## rhombohedral CdPb3Se4 in No. 166
DFT-HSE06 results
computed least direct gap: 0.89 eV

## tetragonal Sn2Cs3I7 in No. 139
DFT-HSE06 results
computed least direct gap: 1.09 eV

## Zn3InGaO6 in R3m
DFT-HSE06 results
computed least direct gap: 2.80 eV
computed band gap with spin-orbit coupling: 2.79 eV
lab value: Zn3InGaO6 (amorphous): optical gap = 2.95 eV (298 K, nominal target composition, film Zn content differs, Tauc plot)

## Sr-åkermanite (Sr2MgSi2O7) in P-421m
DFT-HSE06 results
computed least direct gap: 6.62 eV

## monoclinic In2Si2O7 in No. 12
DFT-HSE06 results
computed least direct gap: 4.79 eV

## monoclinic (C5H5NBr)(BF4) in No. 15
DFT-HSE06 results
computed least direct gap: 4.88 eV

## HgSnS3 in Cmc21
HSE06+D3 results
computed least direct gap: 0.68 eV
density: 6.30 g/cm³
energy above competing phases: 72 meV/atom

## monoclinic ZnCu2SiSe2S2 in No. 5
DFT-HSE06 results
computed least direct gap: 2.05 eV
density: 4.64 g/cm³
energy above competing phases: 11 meV/atom

## tetragonal Ga3Rb in No. 119
DFT-HSE06 results
computed least direct gap: 0.78 eV

## tetragonal ScCuRa2O4 in No. 123
DFT-HSE06 results
computed least direct gap: 3.76 eV
computed band gap with spin-orbit coupling: 3.53 eV

## orthorhombic FeLa3O6 in No. 36
DFT-HSE06 results
computed least direct gap: 4.73 eV
computed band gap with spin-orbit coupling: 4.29 eV

## monoclinic TiLi2O3 in No. 12
DFT-HSE06 results
computed least direct gap: 4.88 eV
density: 3.46 g/cm³
energy above competing phases: -49 meV/atom
lab value: TiLi2O3 (C2/c): density = 3.43 g/cm³

## LiRhHfO4 in Imma
DFT-HSE06 results
computed least direct gap: 3.08 eV
computed band gap with spin-orbit coupling: 3.09 eV
density: 7.23 g/cm³
energy above competing phases: 42 meV/atom

## alpha-Mg2V2O7 in P21/c
DFT-HSE06 results
computed least direct gap: 4.79 eV

## MgMnGa4Se8 in P-4
DFT-HSE06 results
computed least direct gap: 2.83 eV

## monoclinic AuZn2F5 in No. 15
r2SCAN0 results
computed least direct gap: 4.24 eV
density: 6.64 g/cm³
energy above competing phases: 124 meV/atom